Calculated properties

According to PBEsol, tetragonal CoNi₂Sn (space group P4/mmm) has a computed band gap of 0.00 eV.

According to PBEsol, tetragonal LuCu₄Al₈ (space group I4/mmm) has a computed band gap of 0.00 eV.

According to HSE06@PBE, tetragonal HfZrO₄ (space group I4₁/a) has a computed band gap of 6.28 eV.

At the PBEsol level, trigonal TiTaNbN₃ (space group P3m1) (at 9 GPa) shows a computed band gap of 0.00 eV.